{"compound": "Ag8Y3", "space_group": "C2/m, monoclinic", "method": "r2SCAN", "plasma frequency ω_p [eV]": 3.82, "√⟨v_F²⟩ [×10⁵ m/s]": 4.63, "λ × ρ_0 [×10⁻¹⁶ Ω m²]": 17.6, "lowest free-carrier plasma energy [eV]": 2.95, "maximum plasma frequency [eV]": 4.28, "resistivity–mean free path product along the best axis [×10⁻¹⁶ Ω m²]": 14.5}
{"compound": "AlGe2Ni7", "space_group": "I4/mmm, tetragonal", "method": "r2SCAN", "plasma frequency ω_p [eV]": 3.49, "√⟨v_F²⟩ [×10⁵ m/s]": 3.62, "λ × ρ_0 [×10⁻¹⁶ Ω m²]": 15.7, "lowest free-carrier plasma energy [eV]": 3.30, "maximum plasma frequency [eV]": 3.84, "resistivity–mean free path product along the best axis [×10⁻¹⁶ Ω m²]": 12.0}
{"compound": "FeIrO8Pb2", "space_group": "Cmmm, orthorhombic", "method": "r2SCAN", "plasma frequency ω_p [eV]": 0.41, "√⟨v_F²⟩ [×10⁵ m/s]": 1.19, "λ × ρ_0 [×10⁻¹⁶ Ω m²]": 384, "lowest free-carrier plasma energy [eV]": 0.29, "maximum plasma frequency [eV]": 0.51, "resistivity–mean free path product along the best axis [×10⁻¹⁶ Ω m²]": 250}
{"compound": "Ge3InIr4Sr2", "space_group": "P-4m2, tetragonal", "method": "r2SCAN", "plasma frequency ω_p [eV]": 3.63, "√⟨v_F²⟩ [×10⁵ m/s]": 4.92, "λ × ρ_0 [×10⁻¹⁶ Ω m²]": 19.1, "lowest free-carrier plasma energy [eV]": 2.72, "maximum plasma frequency [eV]": 4.01, "resistivity–mean free path product along the best axis [×10⁻¹⁶ Ω m²]": 15.5}
{"compound": "AlCa2In3Zn4", "space_group": "P-4m2, tetragonal", "method": "r2SCAN", "plasma frequency ω_p [eV]": 5.80, "√⟨v_F²⟩ [×10⁵ m/s]": 8.77, "λ × ρ_0 [×10⁻¹⁶ Ω m²]": 13.3, "lowest free-carrier plasma energy [eV]": 5.18, "maximum plasma frequency [eV]": 6.08, "resistivity–mean free path product along the best axis [×10⁻¹⁶ Ω m²]": 12.4}
{"compound": "Ge3La2Mg", "space_group": "Pnma, orthorhombic", "method": "r2SCAN", "plasma frequency ω_p [eV]": 0.90, "√⟨v_F²⟩ [×10⁵ m/s]": 2.93, "λ × ρ_0 [×10⁻¹⁶ Ω m²]": 197, "lowest free-carrier plasma energy [eV]": 0.75, "maximum plasma frequency [eV]": 1.02, "resistivity–mean free path product along the best axis [×10⁻¹⁶ Ω m²]": 159}
{"compound": "CaMg6Zn6", "space_group": "Immm, orthorhombic", "method": "r2SCAN", "plasma frequency ω_p [eV]": 5.64, "√⟨v_F²⟩ [×10⁵ m/s]": 8.37, "λ × ρ_0 [×10⁻¹⁶ Ω m²]": 13.9, "lowest free-carrier plasma energy [eV]": 5.39, "maximum plasma frequency [eV]": 6.05, "resistivity–mean free path product along the best axis [×10⁻¹⁶ Ω m²]": 13.0}
{"compound": "Bi4SeTe5", "space_group": "C2/m, monoclinic", "method": "r²SCAN+rVV10", "plasma frequency ω_p [eV]": 0.35, "√⟨v_F²⟩ [×10⁵ m/s]": 2.60, "lowest free-carrier plasma energy [eV]": 0.20, "maximum plasma frequency [eV]": 0.44, "resistivity–mean free path product along the best axis [×10⁻¹⁶ Ω m²]": 848}